Simulation summary

crystal	system	theory	remark	largest oxygen shift from the ideal position [Å]
anatase polymorph of TiO2 with 1 Be and 1 W incorporated substitutionally at Ti sites for every 16 formula units	minimum-energy configuration among those examined, symmetry P1, at zero applied stress	r2SCAN+rVV10	not checked against measurements	0.28